Computed values

LDA predicts that Zr on nitride planes Al·Al·Al·Al·Al·Al·Ga·Al·Al·Al·Al·Ga·Ga·Ga on GaN at −2.4% strain, In in channel plane 2 (remark: planes in order from the GaN) has an averaged barrier height φ$_{avg}$ of 1.81 eV, a minimum buckling height of the nitride planes of 0.58 angstrom, a depth of the 2DEG of 3.47 angstrom and a subband level spacing ΔE$_{sub}$ of 1.11 eV.